LaCu<sub>2</sub>Sn<sub>2</sub> (No. 129) by r²SCAN -> density 7.79 g cm⁻³
ZnGe<sub>2</sub>P (No. 25) by r²SCAN -> average Bader charge of Zn 0.47 e, average Bader charge of Ge 0.12 e, average Bader charge of P -0.72 e
Ba<sub>2</sub>CuWO<sub>6</sub> (No. 139) by r²SCAN -> ab-plane hole mass 4.4 m0, c-axis hole effective mass 0.90 m0
ordered YbGe<sub>0.75</sub>Si<sub>0.25</sub> (No. 25) by r²SCAN -> atomic volume 22.7 Å³ per atom